DFT results

Q: What does r2SCAN meta-GGA give for cubic ZrIrSb in #216?
A: The elastic shear modulus is 76.8 GPa, the modulus of elasticity is 199 GPa, the Poisson's coefficient ν is 0.30, the D_calc is 10.6 g cm⁻³, the bulk modulus is 162 GPa and the universal anisotropy factor AU is 0.01.